DFT results

When CdPbO₂ (space group #11) is calculated with PBE+D3(BJ), the formation energy is -0.9 eV per atom.

When PbZnSSe (space group #123) is calculated with PET-OMat-S (machine-learned potential) (remark: without LO-TO splitting), the highest zone-center phonon is 205 cm⁻¹.

We ran PBE+D3(BJ) on Cd2Hg2Cl3I5 (space group Pmm2) and found that its formation energy is -0.8 eV per atom.

When IrPtCuAl₃ (space group #99) is calculated with GGA-PBEsol, the formation energy is -0.7 eV per atom.